DFT results

AlN5Sc2Y2 (C2/m, no. 12) by MACE-MPA-0+D3(BJ) (machine-learned potential) => incompressibility 185 GPa
RbNaMg2F6 (P4/mmm) by PET-MAD-S 1.6 (machine-learned potential) => incompressibility 79 GPa
Si7Ge3Sn4 (Imm2) by PET-OMat-S (machine-learned potential) => incompressibility 60 GPa
AsGa4InSb4 (R3m, no. 160) by PET-MAD-S 1.6 (machine-learned potential) => incompressibility 49 GPa